Formula	System	Functional	Remark	Result
pristine Mo(110)	Cl atom (in Cl3Hf; bonded to Hf, and to Mo of the surface; one of 2 alike) of the adsorbed product of the step HfCl4 → HfCl3* + Cl*, coverage 0.89 per nm²	r²SCAN+rVV10	the product may have lower forms	r(Cl-Hf) 2.43 Å; r(Cl_ads–Mo_surf) 2.58 Å; vertical distance above the highest heavy atom of the adsorbate-free surface 2.7 Å
α-cristobalite SiO2(101) surface with 4.9 single silanol groups per nm²	Cl atom (in C2H5Cl2HfO2; bonded to Hf; one of 2 alike) of the adsorbed product of the step O-HfCl3* + glycol → O-HfCl2(OCH2CH2OH)* + HCl (earlier: HfCl4 binds at O-H and loses Cl as HCl), coverage 0.61 per nm²	r²SCAN+rVV10	the product may have lower forms	r(Cl-Hf) 2.36 Å; vertical distance above the highest heavy atom of the adsorbate-free surface 3.0 Å
bare InP(110)	Cl atom (bonded to Hf, and to In of the surface; one of 2 alike) of intact adsorbed HfCl4, coverage 0.68 per nm²	r²SCAN+rVV10	-	r(Cl-Hf) 2.50 Å; r(Cl_ads–In_surf) 2.69 Å; vertical distance above the highest heavy atom of the adsorbate-free surface 1.5 Å
AlN(10-10), with one F on each top Al and one H on each top N	Cl atom (bonded to Hf; one of 4 alike) of intact adsorbed HfCl4, coverage 1.08 per nm²	r²SCAN+rVV10	-	r(Cl-Hf) 2.30 Å; vertical distance above the highest heavy atom of the adsorbate-free surface 3.3 Å